DFT results

Task: estimate the r2SCAN+rVV10 result for La/V co-substituted Pca2₁ HfO₂ (La on 3.12% of cation sites, V on 3.12% of cation sites) (stress-free, one quasi-random Hf30LaVO64 cell).
Answer: mean q_B(La) 2.14 e, mean q_B(Hf) 2.73 e, mean q_B(V) 2.36 e and mean q_B(O) -1.35 e

Task: estimate the r2SCAN+rVV10 result for lanthanum-doped tetragonal Hf₀.₂₅Zr₀.₇₅O₂ (space group P42/nmc) with La on 6.25% of its cation sites and compensating vacancies on 1.56% of its O sites (stress-free, one quasi-random Zr23Hf7La2O63 cell).
Answer: mean q_B(La) 2.15 e, mean q_B(Zr) 2.69 e, mean q_B(Hf) 2.73 e and mean q_B(O) -1.35 e

Q: What does r2SCAN+rVV10 give for La/V co-substituted Pca2₁ ZrO₂ (La on 3.12% of cation sites, V on 3.12% of cation sites) (stress-free, one quasi-random Zr30LaVO64 cell)?
A: The mean q_B(La) is 2.15 e, the mean q_B(Zr) is 2.69 e, the mean q_B(V) is 2.36 e and the mean q_B(O) is -1.33 e.